Calculated properties

When the insertion Ti(CH3)Cl3(g) + SiF2(g) → Ti(SiClF2)(CH3)Cl2(g) is calculated with transition-state theory with Eckart tunneling on PBE0-D3(BJ)//ωB97X-D3(BJ) (remark: the same calculation in ωB97M-V missed its lab check on rates; overstated, as the saddle lies below the reactants; may be far slower at low pressure), the log₁₀ of the rate coefficient in cm³ molecule⁻¹ s⁻¹ at 100 °C in the high-pressure limit is -13.1, the log₁₀ of the rate coefficient in cm³ molecule⁻¹ s⁻¹ at 200 °C in the high-pressure limit is -13.4, the log₁₀ of the rate coefficient in cm³ molecule⁻¹ s⁻¹ at 300 °C in the high-pressure limit is -13.6 and the log₁₀ of the rate coefficient in cm³ molecule⁻¹ s⁻¹ at 400 °C in the high-pressure limit is -13.7. When the gas-phase ligand-exchange reaction PtCl2(CO)2 + Ga(CH3)3 → Pt(CH3)Cl(CO)2 + Ga(CH3)2Cl is calculated with transition-state theory with Eckart tunneling on PBE0-D3(BJ)//ωB97X-D3(BJ) (remark: not checked against measurements), the log₁₀ of the rate coefficient in cm³ molecule⁻¹ s⁻¹ at 100 °C in the high-pressure limit is -20.1, the log₁₀ of the rate coefficient in cm³ molecule⁻¹ s⁻¹ at 200 °C in the high-pressure limit is -19.1, the log₁₀ of the rate coefficient in cm³ molecule⁻¹ s⁻¹ at 300 °C in the high-pressure limit is -18.4 and the log₁₀ of the rate coefficient in cm³ molecule⁻¹ s⁻¹ at 400 °C in the high-pressure limit is -17.9. We ran transition-state theory with Eckart tunneling on r2SCAN-D4//ωB97X-D3(BJ) on the gas-phase reaction Hf(CH3O)3Cp + SiH(OSiH3)3 → HfH(CH3O)3 + Si(OSiH3)3(cyclo[CHCHCHCHCH]) (second reactant: a molecular model of a hydride; surface modeled: silica) (remark: not checked against measurements; another of the model's groups binds in the highest saddle, which may lie too low) and found that its log₁₀ of the rate coefficient in cm³ molecule⁻¹ s⁻¹ at 100 °C in the high-pressure limit is -31.1, its log₁₀ of the rate coefficient in cm³ molecule⁻¹ s⁻¹ at 200 °C in the high-pressure limit is -28.2, its log₁₀ of the rate coefficient in cm³ molecule⁻¹ s⁻¹ at 300 °C in the high-pressure limit is -26.2 and its log₁₀ of the rate coefficient in cm³ molecule⁻¹ s⁻¹ at 400 °C in the high-pressure limit is -24.8. When the gas-phase reaction Pt(CH2CHCH2)2 + CH3CH2OH → Pt(CH2CHCH2)(CH3CH2O) + CH3CHCH2 is calculated with transition-state theory with Eckart tunneling on PBE0-D3(BJ)//ωB97X-D3(BJ) (remark: the same calculation in ωB97M-V missed its lab check on rates), the log₁₀ of the rate coefficient in cm³ molecule⁻¹ s⁻¹ at 100 °C in the high-pressure limit is -22.2, the log₁₀ of the rate coefficient in cm³ molecule⁻¹ s⁻¹ at 200 °C in the high-pressure limit is -20.6, the log₁₀ of the rate coefficient in cm³ molecule⁻¹ s⁻¹ at 300 °C in the high-pressure limit is -19.6 and the log₁₀ of the rate coefficient in cm³ molecule⁻¹ s⁻¹ at 400 °C in the high-pressure limit is -18.8. We ran transition-state theory with Eckart tunneling on ωB97M-V//ωB97X-D3(BJ) on the gas-phase oxidative addition Ir(EtCp)(CO) + H2O → IrH(EtCp)(OH)(CO) (remark: this method missed its lab check on rates; needs a change of spin, so may be far slower; another path, which needs no crossing of spins, may set the rate; overstated, as the saddle lies below the reactants; may be far slower at low pressure; strong spin-orbit coupling is left out) and found that its log10 of the HPL rate coefficient (cm³ molecule⁻¹ s⁻¹) on the singlet PES at 100 °C is -11.3, its log10 of the HPL rate coefficient (cm³ molecule⁻¹ s⁻¹) on the singlet PES at 200 °C is -12.0, its log10 of the HPL rate coefficient (cm³ molecule⁻¹ s⁻¹) on the singlet PES at 300 °C is -12.4 and its log10 of the HPL rate coefficient (cm³ molecule⁻¹ s⁻¹) on the singlet PES at 400 °C is -12.6. We ran transition-state theory with Eckart tunneling on PW6B95-D3(BJ)//ωB97X-D3(BJ) on the gas-phase abstraction Pt(acac)2 + O → Pt(CH3C(O)CHC(CH2)O)(acac) + OH (acac: acetylacetonate) (remark: not checked against measurements) and found that its log₁₀ of the rate coefficient in cm³ molecule⁻¹ s⁻¹ at 100 °C in the high-pressure limit is -12.4, its log₁₀ of the rate coefficient in cm³ molecule⁻¹ s⁻¹ at 200 °C in the high-pressure limit is -12.2, its log₁₀ of the rate coefficient in cm³ molecule⁻¹ s⁻¹ at 300 °C in the high-pressure limit is -12.1 and its log₁₀ of the rate coefficient in cm³ molecule⁻¹ s⁻¹ at 400 °C in the high-pressure limit is -11.9. When the gas-phase ligand-exchange reaction SiH2ClCH3 + SiH4 → SiH3Cl + SiH3CH3 is calculated with transition-state theory with Eckart tunneling on PBE0-D3(BJ)//ωB97X-D3(BJ) (remark: not checked against measurements), the log₁₀ of the rate coefficient in cm³ molecule⁻¹ s⁻¹ at 100 °C in the high-pressure limit is -49.5, the log₁₀ of the rate coefficient in cm³ molecule⁻¹ s⁻¹ at 200 °C in the high-pressure limit is -41.9, the log₁₀ of the rate coefficient in cm³ molecule⁻¹ s⁻¹ at 300 °C in the high-pressure limit is -37.0 and the log₁₀ of the rate coefficient in cm³ molecule⁻¹ s⁻¹ at 400 °C in the high-pressure limit is -33.5. We ran transition-state theory with Eckart tunneling on CCSD(T)//ωB97X-D3(BJ) on the gas-phase reaction MoF6 + HBr → MoBrF5 + HF (remark: the same calculation in ωB97M-V missed its lab check on rates; part of the path wasn't followed, so the barrier may be higher; its basis overbinds saddles with such heavy atoms, so the barrier is probably too low) and found that its log₁₀ of the rate coefficient in cm³ molecule⁻¹ s⁻¹ at 100 °C in the high-pressure limit is -26.8, its log₁₀ of the rate coefficient in cm³ molecule⁻¹ s⁻¹ at 200 °C in the high-pressure limit is -23.8, its log₁₀ of the rate coefficient in cm³ molecule⁻¹ s⁻¹ at 300 °C in the high-pressure limit is -21.8 and its log₁₀ of the rate coefficient in cm³ molecule⁻¹ s⁻¹ at 400 °C in the high-pressure limit is -20.4. When the reaction of gaseous SiH(N(CH3)2)3 with BH3 to give SiH2(N(CH3)2)2 and BH2N(CH3)2 is calculated with transition-state theory with Eckart tunneling on PW6B95-D3(BJ)//ωB97X-D3(BJ) (remark: not checked against measurements; overstated, as the saddle lies below the reactants), the log₁₀ of the rate coefficient in cm³ molecule⁻¹ s⁻¹ at 100 °C in the high-pressure limit is -9.2, the log₁₀ of the rate coefficient in cm³ molecule⁻¹ s⁻¹ at 200 °C in the high-pressure limit is -9.4, the log₁₀ of the rate coefficient in cm³ molecule⁻¹ s⁻¹ at 300 °C in the high-pressure limit is -9.9 and the log₁₀ of the rate coefficient in cm³ molecule⁻¹ s⁻¹ at 400 °C in the high-pressure limit is -10.5. When the gas-phase oxidative addition of HBr to Co(CO)2(NO) to form CoHBr(CO)2(NO) is calculated with transition-state theory with Eckart tunneling on PBE0-D3(BJ)//ωB97X-D3(BJ) (remark: the same calculation in ωB97M-V missed its lab check on rates; spin-contaminated; overstated, as the saddle lies below the reactants; may be far slower at low pressure), the log₁₀ of the rate coefficient in cm³ molecule⁻¹ s⁻¹ at 100 °C in the high-pressure limit is -11.5, the log₁₀ of the rate coefficient in cm³ molecule⁻¹ s⁻¹ at 200 °C in the high-pressure limit is -11.9, the log₁₀ of the rate coefficient in cm³ molecule⁻¹ s⁻¹ at 300 °C in the high-pressure limit is -12.1 and the log₁₀ of the rate coefficient in cm³ molecule⁻¹ s⁻¹ at 400 °C in the high-pressure limit is -12.3. We ran transition-state theory with Eckart tunneling on PBE0-D3(BJ)//ωB97X-D3(BJ) on the abstraction reaction B(CH3)3 + O → B(CH2)(CH3)2 + OH in the gas phase and found that its log₁₀ of the rate coefficient in cm³ molecule⁻¹ s⁻¹ at 100 °C in the high-pressure limit is -11.4, its log₁₀ of the rate coefficient in cm³ molecule⁻¹ s⁻¹ at 200 °C in the high-pressure limit is -11.4, its log₁₀ of the rate coefficient in cm³ molecule⁻¹ s⁻¹ at 300 °C in the high-pressure limit is -11.4 and its log₁₀ of the rate coefficient in cm³ molecule⁻¹ s⁻¹ at 400 °C in the high-pressure limit is -11.3. We ran transition-state theory with Eckart tunneling on CCSD(T)//ωB97X-D3(BJ) on the gas-phase ligand-exchange reaction GeH3Cl + SiH4 → GeH4 + SiH3Cl (remark: not checked against measurements; its basis overbinds saddles with such heavy atoms, so the barrier is probably too low) and found that its log₁₀ of the rate coefficient in cm³ molecule⁻¹ s⁻¹ at 100 °C in the high-pressure limit is -39.4, its log₁₀ of the rate coefficient in cm³ molecule⁻¹ s⁻¹ at 200 °C in the high-pressure limit is -33.6, its log₁₀ of the rate coefficient in cm³ molecule⁻¹ s⁻¹ at 300 °C in the high-pressure limit is -29.8 and its log₁₀ of the rate coefficient in cm³ molecule⁻¹ s⁻¹ at 400 °C in the high-pressure limit is -27.1. When the protolysis reaction IrF6(g) + CH3C(O)OH(g) → Ir(CH3C(O)O)F5(g) + HF(g) is calculated with transition-state theory with Eckart tunneling on PBE0-D3(BJ)//ωB97X-D3(BJ) (remark: the same calculation in ωB97M-V missed its lab check on rates; strong spin-orbit coupling is left out), the log₁₀ of the rate coefficient in cm³ molecule⁻¹ s⁻¹ at 100 °C in the high-pressure limit is -31.8, the log₁₀ of the rate coefficient in cm³ molecule⁻¹ s⁻¹ at 200 °C in the high-pressure limit is -27.7, the log₁₀ of the rate coefficient in cm³ molecule⁻¹ s⁻¹ at 300 °C in the high-pressure limit is -25.0 and the log₁₀ of the rate coefficient in cm³ molecule⁻¹ s⁻¹ at 400 °C in the high-pressure limit is -23.1. When the gas-phase oxidative addition of CH3OH to CuI to form CuH(CH3O)I is calculated with transition-state theory with Eckart tunneling on CCSD(T)//ωB97X-D3(BJ) (remark: the same calculation in ωB97M-V missed its lab check on rates; a large T1 diagnostic; needs a change of spin, so may be far slower; may be far slower at low pressure; a path in another spin may be far faster; its basis overbinds saddles with such heavy atoms, so the barrier is probably too low), the log10 k_HPL (triplet pathway, T = 100 °C, k in cm³/molecule/s) is -52.0, the log10 k_HPL (triplet pathway, T = 200 °C, k in cm³/molecule/s) is -43.7, the log10 k_HPL (triplet pathway, T = 300 °C, k in cm³/molecule/s) is -38.2 and the log10 k_HPL (triplet pathway, T = 400 °C, k in cm³/molecule/s) is -34.3. We ran transition-state theory with Eckart tunneling on r2SCAN-D4//ωB97X-D3(BJ) on the gas-phase protolysis Si(CH3)3(N(CH3)2) + CH3C(O)OH → Si(CH3)2(N(CH3)2)(OC(CH3)(O)) + CH4 (remark: the same calculation in ωB97M-V missed its lab check on rates) and found that its log₁₀ of the rate coefficient in cm³ molecule⁻¹ s⁻¹ at 100 °C in the high-pressure limit is -34.9, its log₁₀ of the rate coefficient in cm³ molecule⁻¹ s⁻¹ at 200 °C in the high-pressure limit is -31.1, its log₁₀ of the rate coefficient in cm³ molecule⁻¹ s⁻¹ at 300 °C in the high-pressure limit is -28.5 and its log₁₀ of the rate coefficient in cm³ molecule⁻¹ s⁻¹ at 400 °C in the high-pressure limit is -26.6. We ran transition-state theory with Eckart tunneling on CCSD(T)//ωB97X-D3(BJ) on the gas-phase reaction InH2Cl + H2 → InH3 + HCl (remark: the same calculation in ωB97M-V missed its lab check on rates; its basis overbinds saddles with such heavy atoms, so the barrier is probably too low) and found that its log₁₀ of the rate coefficient in cm³ molecule⁻¹ s⁻¹ at 100 °C in the high-pressure limit is -29.3, its log₁₀ of the rate coefficient in cm³ molecule⁻¹ s⁻¹ at 200 °C in the high-pressure limit is -25.6, its log₁₀ of the rate coefficient in cm³ molecule⁻¹ s⁻¹ at 300 °C in the high-pressure limit is -23.1 and its log₁₀ of the rate coefficient in cm³ molecule⁻¹ s⁻¹ at 400 °C in the high-pressure limit is -21.4. We ran transition-state theory with Eckart tunneling on r2SCAN-D4//ωB97X-D3(BJ) on the gas-phase reaction SiH2I2 + H2O2 → SiHI2OOH + H2 (remark: the same calculation in ωB97M-V missed its lab check on rates) and found that its log₁₀ of the rate coefficient in cm³ molecule⁻¹ s⁻¹ at 100 °C in the high-pressure limit is -29.6, its log₁₀ of the rate coefficient in cm³ molecule⁻¹ s⁻¹ at 200 °C in the high-pressure limit is -26.5, its log₁₀ of the rate coefficient in cm³ molecule⁻¹ s⁻¹ at 300 °C in the high-pressure limit is -24.3 and its log₁₀ of the rate coefficient in cm³ molecule⁻¹ s⁻¹ at 400 °C in the high-pressure limit is -22.8. When the gas-phase reaction Hf(NH2)I3 + NH3 → Hf(NH2)2I2 + HI is calculated with transition-state theory with Eckart tunneling on PBE0-D3(BJ)//ωB97X-D3(BJ) (remark: the same calculation in ωB97M-V missed its lab check on rates), the log₁₀ of the rate coefficient in cm³ molecule⁻¹ s⁻¹ at 100 °C in the high-pressure limit is -23.2, the log₁₀ of the rate coefficient in cm³ molecule⁻¹ s⁻¹ at 200 °C in the high-pressure limit is -21.3, the log₁₀ of the rate coefficient in cm³ molecule⁻¹ s⁻¹ at 300 °C in the high-pressure limit is -20.0 and the log₁₀ of the rate coefficient in cm³ molecule⁻¹ s⁻¹ at 400 °C in the high-pressure limit is -19.1. We ran transition-state theory with Eckart tunneling on PBE0-D3(BJ)//ωB97X-D3(BJ) on the gas-phase reaction SiH2I2 + CH3CH2OH → SiH2IOCH2CH3 + HI (remark: the same calculation in ωB97M-V missed its lab check on rates) and found that its log₁₀ of the rate coefficient in cm³ molecule⁻¹ s⁻¹ at 100 °C in the high-pressure limit is -17.8, its log₁₀ of the rate coefficient in cm³ molecule⁻¹ s⁻¹ at 200 °C in the high-pressure limit is -17.2, its log₁₀ of the rate coefficient in cm³ molecule⁻¹ s⁻¹ at 300 °C in the high-pressure limit is -16.8 and its log₁₀ of the rate coefficient in cm³ molecule⁻¹ s⁻¹ at 400 °C in the high-pressure limit is -16.5. We ran transition-state theory with Eckart tunneling on PBE0-D3(BJ)//ωB97X-D3(BJ) on the gas-phase reaction Hf(CH3O)4 + N2H4 → Hf(NH2NH)(CH3O)3 + CH3OH (remark: the same calculation in ωB97M-V missed its lab check on rates) and found that its log₁₀ of the rate coefficient in cm³ molecule⁻¹ s⁻¹ at 100 °C in the high-pressure limit is -15.3, its log₁₀ of the rate coefficient in cm³ molecule⁻¹ s⁻¹ at 200 °C in the high-pressure limit is -15.0, its log₁₀ of the rate coefficient in cm³ molecule⁻¹ s⁻¹ at 300 °C in the high-pressure limit is -14.7 and its log₁₀ of the rate coefficient in cm³ molecule⁻¹ s⁻¹ at 400 °C in the high-pressure limit is -14.5. When the gas-phase abstraction reaction of SiH(CH3)3 with CF3 to give Si(CH3)3 and CHF3 is calculated with transition-state theory with Eckart tunneling on ωB97M-V//ωB97X-D3(BJ), the log₁₀ of the rate coefficient in cm³ molecule⁻¹ s⁻¹ at 100 °C in the high-pressure limit is -15.4, the log₁₀ of the rate coefficient in cm³ molecule⁻¹ s⁻¹ at 200 °C in the high-pressure limit is -15.1, the log₁₀ of the rate coefficient in cm³ molecule⁻¹ s⁻¹ at 300 °C in the high-pressure limit is -14.8 and the log₁₀ of the rate coefficient in cm³ molecule⁻¹ s⁻¹ at 400 °C in the high-pressure limit is -14.5. When the gas-phase ligand exchange MoOCl3 + CH3CH(CH3)OH → MoO(CH3CH(CH3)O)Cl2 + HCl is calculated with transition-state theory with Eckart tunneling on PBE0-D3(BJ)//ωB97X-D3(BJ) (remark: the same calculation in ωB97M-V missed its lab check on rates; overstated, as the saddle lies below the reactants), the log₁₀ of the rate coefficient in cm³ molecule⁻¹ s⁻¹ at 100 °C in the high-pressure limit is -13.1, the log₁₀ of the rate coefficient in cm³ molecule⁻¹ s⁻¹ at 200 °C in the high-pressure limit is -13.7, the log₁₀ of the rate coefficient in cm³ molecule⁻¹ s⁻¹ at 300 °C in the high-pressure limit is -14.1 and the log₁₀ of the rate coefficient in cm³ molecule⁻¹ s⁻¹ at 400 °C in the high-pressure limit is -14.3. When the gas-phase protolysis WF6 + PH3 → W(PH2)F5 + HF is calculated with transition-state theory with Eckart tunneling on PBE0-D3(BJ)//ωB97X-D3(BJ) (remark: the same calculation in ωB97M-V missed its lab check on rates), the log₁₀ of the rate coefficient in cm³ molecule⁻¹ s⁻¹ at 100 °C in the high-pressure limit is -34.9, the log₁₀ of the rate coefficient in cm³ molecule⁻¹ s⁻¹ at 200 °C in the high-pressure limit is -30.3, the log₁₀ of the rate coefficient in cm³ molecule⁻¹ s⁻¹ at 300 °C in the high-pressure limit is -27.2 and the log₁₀ of the rate coefficient in cm³ molecule⁻¹ s⁻¹ at 400 °C in the high-pressure limit is -25.0. We ran transition-state theory with Eckart tunneling on r2SCAN-D4//ωB97X-D3(BJ) on the gas-phase ligand-exchange reaction GeH2(CH2CH3)2 + Zn(C2H5)2 → GeH(CH2CH3)3 + ZnH(C2H5) (remark: not checked against measurements) and found that its log₁₀ of the rate coefficient in cm³ molecule⁻¹ s⁻¹ at 100 °C in the high-pressure limit is -32.8, its log₁₀ of the rate coefficient in cm³ molecule⁻¹ s⁻¹ at 200 °C in the high-pressure limit is -29.3, its log₁₀ of the rate coefficient in cm³ molecule⁻¹ s⁻¹ at 300 °C in the high-pressure limit is -27.0 and its log₁₀ of the rate coefficient in cm³ molecule⁻¹ s⁻¹ at 400 °C in the high-pressure limit is -25.4. When the gas-phase abstraction MoH2(EtCp)2 + OH → MoH2(cyclo[C(CH2CH2)CHCHCHCH])(EtCp) + H2O is calculated with transition-state theory with Eckart tunneling on PW6B95-D3(BJ)//ωB97X-D3(BJ) (remark: not checked against measurements), the log₁₀ of the rate coefficient in cm³ molecule⁻¹ s⁻¹ at 100 °C in the high-pressure limit is -12.1, the log₁₀ of the rate coefficient in cm³ molecule⁻¹ s⁻¹ at 200 °C in the high-pressure limit is -12.2, the log₁₀ of the rate coefficient in cm³ molecule⁻¹ s⁻¹ at 300 °C in the high-pressure limit is -12.2 and the log₁₀ of the rate coefficient in cm³ molecule⁻¹ s⁻¹ at 400 °C in the high-pressure limit is -12.2. We ran transition-state theory with Eckart tunneling on CCSD(T)//ωB97X-D3(BJ) on the gas-phase protolysis Al(CH3CH(CH3)O)(CH3)2 + HBr → Al(CH3CH(CH3)O)(CH3)Br + CH4 (remark: the same calculation in ωB97M-V missed its lab check on rates; its basis overbinds saddles with such heavy atoms, so the barrier is probably too low) and found that its log₁₀ of the rate coefficient in cm³ molecule⁻¹ s⁻¹ at 100 °C in the high-pressure limit is -15.8, its log₁₀ of the rate coefficient in cm³ molecule⁻¹ s⁻¹ at 200 °C in the high-pressure limit is -15.4, its log₁₀ of the rate coefficient in cm³ molecule⁻¹ s⁻¹ at 300 °C in the high-pressure limit is -15.0 and its log₁₀ of the rate coefficient in cm³ molecule⁻¹ s⁻¹ at 400 °C in the high-pressure limit is -14.8. We ran transition-state theory with Eckart tunneling on PBE0-D3(BJ)//ωB97X-D3(BJ) on the gas-phase protolysis Sn(CH3)4 + HI → Sn(CH3)3I + CH4 (remark: the same calculation in ωB97M-V missed its lab check on rates) and found that its log₁₀ of the rate coefficient in cm³ molecule⁻¹ s⁻¹ at 100 °C in the high-pressure limit is -21.5, its log₁₀ of the rate coefficient in cm³ molecule⁻¹ s⁻¹ at 200 °C in the high-pressure limit is -19.7, its log₁₀ of the rate coefficient in cm³ molecule⁻¹ s⁻¹ at 300 °C in the high-pressure limit is -18.5 and its log₁₀ of the rate coefficient in cm³ molecule⁻¹ s⁻¹ at 400 °C in the high-pressure limit is -17.6. We ran transition-state theory with Eckart tunneling on ωB97M-V//ωB97X-D3(BJ) on the gas-phase abstraction Rh(EtCp)(chd) + Br → Rh(cyclo[C(CHCH3)CHCHCHCH])(chd) + HBr (chd: 1,3-cyclohexadiene) (remark: not checked against measurements; overstated, as the saddle lies below the reactants) and found that its log₁₀ of the rate coefficient in cm³ molecule⁻¹ s⁻¹ at 100 °C in the high-pressure limit is -11.7, its log₁₀ of the rate coefficient in cm³ molecule⁻¹ s⁻¹ at 200 °C in the high-pressure limit is -11.7, its log₁₀ of the rate coefficient in cm³ molecule⁻¹ s⁻¹ at 300 °C in the high-pressure limit is -11.8 and its log₁₀ of the rate coefficient in cm³ molecule⁻¹ s⁻¹ at 400 °C in the high-pressure limit is -11.8. We ran transition-state theory with Eckart tunneling on ωB97M-V//ωB97X-D3(BJ) on the gas-phase abstraction Pt(MeCp)(CH3)3 + CF3 → Pt(MeCp)(CH2)(CH3)2 + CHF3 (remark: not checked against measurements) and found that its log₁₀ of the rate coefficient in cm³ molecule⁻¹ s⁻¹ at 100 °C in the high-pressure limit is -16.9, its log₁₀ of the rate coefficient in cm³ molecule⁻¹ s⁻¹ at 200 °C in the high-pressure limit is -16.5, its log₁₀ of the rate coefficient in cm³ molecule⁻¹ s⁻¹ at 300 °C in the high-pressure limit is -16.2 and its log₁₀ of the rate coefficient in cm³ molecule⁻¹ s⁻¹ at 400 °C in the high-pressure limit is -16.0. We ran transition-state theory with Eckart tunneling on ωB97M-V//ωB97X-D3(BJ) on the gas-phase protolysis Cu(acac)2 + HN(CH3)2 → Cu(N(CH3)2)(acac) + Hacac (Hacac: acetylacetone (enol), acac: acetylacetonate) (remark: this method missed its lab check on rates) and found that its log₁₀ of the rate coefficient in cm³ molecule⁻¹ s⁻¹ at 100 °C in the high-pressure limit is -24.4, its log₁₀ of the rate coefficient in cm³ molecule⁻¹ s⁻¹ at 200 °C in the high-pressure limit is -22.2, its log₁₀ of the rate coefficient in cm³ molecule⁻¹ s⁻¹ at 300 °C in the high-pressure limit is -20.7 and its log₁₀ of the rate coefficient in cm³ molecule⁻¹ s⁻¹ at 400 °C in the high-pressure limit is -19.7. When WO2Cl2(g) + CH3CH(CH3)OH(g) → WO2(CH3CH(CH3)O)Cl(g) + HCl(g) is calculated with transition-state theory with Eckart tunneling on ωB97M-V//ωB97X-D3(BJ) (remark: this method missed its lab check on rates), the log₁₀ of the rate coefficient in cm³ molecule⁻¹ s⁻¹ at 100 °C in the high-pressure limit is -17.0, the log₁₀ of the rate coefficient in cm³ molecule⁻¹ s⁻¹ at 200 °C in the high-pressure limit is -16.8, the log₁₀ of the rate coefficient in cm³ molecule⁻¹ s⁻¹ at 300 °C in the high-pressure limit is -16.5 and the log₁₀ of the rate coefficient in cm³ molecule⁻¹ s⁻¹ at 400 °C in the high-pressure limit is -16.3. When the gas-phase ligand exchange MoO2(acac)2 + SiH2I2 → MoO2(acac)I + SiH2IOC(CH3)(CHC(CH3)(O)) (acac: acetylacetonate) is calculated with transition-state theory with Eckart tunneling on PW6B95-D3(BJ)//ωB97X-D3(BJ) (remark: not checked against measurements; a far lower saddle may exist), the log₁₀ of the rate coefficient in cm³ molecule⁻¹ s⁻¹ at 100 °C in the high-pressure limit is -20.2, the log₁₀ of the rate coefficient in cm³ molecule⁻¹ s⁻¹ at 200 °C in the high-pressure limit is -19.5, the log₁₀ of the rate coefficient in cm³ molecule⁻¹ s⁻¹ at 300 °C in the high-pressure limit is -19.0 and the log₁₀ of the rate coefficient in cm³ molecule⁻¹ s⁻¹ at 400 °C in the high-pressure limit is -18.6.